Calculated properties

- CH2CNHC(a) → CH2CNC(a) + H(a) on the Ni(111) facet: rev-vdW-DF2 N-H distance in the transition state (breaking bond) 1.42 Å, magnitude of the transition state's imaginary frequency (rigid slab) 1408 cm-1, net Bader charge on the adsorbate in the transition state -0.77 e, zero-point correction to the forward barrier -0.20 eV
- HN(CH3)2(a) → N(CH3)2(a) + H(a) on the W(110) facet: rev-vdW-DF2 N-H distance in the transition state (breaking bond) 1.45 Å, magnitude of the transition state's imaginary frequency (rigid slab) 1293 cm-1, net Bader charge on the adsorbate in the transition state -0.37 e, zero-point correction to the forward barrier -0.25 eV
- surface reaction MoO2(NH)Cl(ads) → MoO2(HCl)N(ads) on Mo/N-terminated β-Mo2N(001): rev-vdW-DF2 N-H distance in the transition state (breaking bond) 1.53 Å, Cl-H distance in the transition state (forming bond) 1.44 Å, magnitude of the transition state's imaginary frequency (rigid slab) 398 cm-1, net Bader charge on the adsorbate in the transition state -1.55 e, zero-point correction to the forward barrier -0.17 eV
- surface reaction N2H4* + O* ⟶ NH2NH* + OH* on the Mo(110) slab: rev-vdW-DF2 (remark: the barrier may be too low, as DFT didn't follow the whole path) N-H distance in the transition state (breaking bond) 1.39 Å, H-O distance in the transition state (forming bond) 1.14 Å, magnitude of the transition state's imaginary frequency (rigid slab) 652 cm-1, net Bader charge on the adsorbate in the transition state -1.05 e, zero-point correction to the forward barrier -0.13 eV
- the reaction HMe-amd* → Me-amd* + H* on Rh(111), HMe-amd: N,N'-dimethylacetamidine, Me-amd: N,N'-dimethylacetamidinate: rev-vdW-DF2 N-H distance in the transition state (breaking bond) 1.48 Å, magnitude of the transition state's imaginary frequency (rigid slab) 872 cm-1, net Bader charge on the adsorbate in the transition state -0.08 e, zero-point correction to the forward barrier -0.21 eV
- the reaction CHNH2* → CHNH* + H* on Si-terminated CoSi2(111): rev-vdW-DF2 N-H distance in the transition state (breaking bond) 1.54 Å, magnitude of the transition state's imaginary frequency (rigid slab) 989 cm-1, net Bader charge on the adsorbate in the transition state -0.54 e, zero-point correction to the forward barrier -0.24 eV
- reaction of adsorbed NH3 with adsorbed O to form adsorbed NH2 and adsorbed OH on the Al-terminated (110) facet of Al3Ta: rev-vdW-DF2 N-H distance in the transition state (breaking bond) 1.43 Å, H-O distance in the transition state (forming bond) 1.17 Å, magnitude of the transition state's imaginary frequency (rigid slab) 807 cm-1, net Bader charge on the adsorbate in the transition state -1.76 e, zero-point correction to the forward barrier -0.14 eV
- NH3* + F* → NH2* + HF* on Ru/Si-terminated CsCl-type RuSi(110): rev-vdW-DF2 N-H distance in the transition state (breaking bond) 1.83 Å, H-F distance in the transition state (forming bond) 0.96 Å, magnitude of the transition state's imaginary frequency (rigid slab) 98 cm-1, net Bader charge on the adsorbate in the transition state -0.75 e, zero-point correction to the forward barrier -0.08 eV
- reaction Ti(CH3CH(CH3)O)4(NH2)* → Ti(CH3CH(CH3)O)4(NH)* + H* on N/Ti-terminated TiN(100): rev-vdW-DF2 N-H distance in the transition state (breaking bond) 1.44 Å, magnitude of the transition state's imaginary frequency (rigid slab) 1331 cm-1, net Bader charge on the adsorbate in the transition state -1.01 e, zero-point correction to the forward barrier -0.17 eV
- NH2* -> NH* + H* on IrSi(011) with Si termination, in the b < a < c setting: rev-vdW-DF2 N-H distance in the transition state (breaking bond) 1.54 Å, magnitude of the transition state's imaginary frequency (rigid slab) 1073 cm-1, net Bader charge on the adsorbate in the transition state -0.82 e, zero-point correction to the forward barrier -0.16 eV
- the reaction CH3NH2* → CH3NH* + H* on Si-terminated hexagonal MoSi2(10-11): rev-vdW-DF2 N-H distance in the transition state (breaking bond) 1.59 Å, magnitude of the transition state's imaginary frequency (rigid slab) 1093 cm-1, net Bader charge on the adsorbate in the transition state -0.69 e, zero-point correction to the forward barrier -0.22 eV
- reaction HMe-amd* → Me-amd* + H* on Ni-terminated δ-Ni2Si(100) (axes b < a < c), HMe-amd: N,N'-dimethylacetamidine, Me-amd: N,N'-dimethylacetamidinate: rev-vdW-DF2 N-H distance in the transition state (breaking bond) 1.46 Å, magnitude of the transition state's imaginary frequency (rigid slab) 1181 cm-1, net Bader charge on the adsorbate in the transition state -0.25 e, zero-point correction to the forward barrier -0.20 eV
- the reaction NH2NH* → NHNH* + H* on Ir(111): rev-vdW-DF2 N-H distance in the transition state (breaking bond) 1.48 Å, magnitude of the transition state's imaginary frequency (rigid slab) 1281 cm-1, net Bader charge on the adsorbate in the transition state -0.26 e, zero-point correction to the forward barrier -0.24 eV
- *NH3 + *F → *NH2 + *HF on the mixed Ni/Si-terminated NiSi(111) surface: rev-vdW-DF2 N-H distance in the transition state (breaking bond) 1.46 Å, H-F distance in the transition state (forming bond) 1.06 Å, magnitude of the transition state's imaginary frequency (rigid slab) 106 cm-1, net Bader charge on the adsorbate in the transition state -0.79 e, zero-point correction to the forward barrier -0.10 eV
- NH2NH(a) → NHNH(a) + H(a) on the Cu(111) facet: rev-vdW-DF2 N-H distance in the transition state (breaking bond) 1.48 Å, magnitude of the transition state's imaginary frequency (rigid slab) 1106 cm-1, net Bader charge on the adsorbate in the transition state -0.46 e, zero-point correction to the forward barrier -0.25 eV
- reaction of adsorbed NH3 with adsorbed F to form adsorbed NH2 and adsorbed HF on the Si-terminated (10-12) facet of NbSi2: rev-vdW-DF2 N-H distance in the transition state (breaking bond) 1.66 Å, H-F distance in the transition state (forming bond) 1.00 Å, magnitude of the transition state's imaginary frequency (rigid slab) 95 cm-1, net Bader charge on the adsorbate in the transition state -0.78 e, zero-point correction to the forward barrier -0.09 eV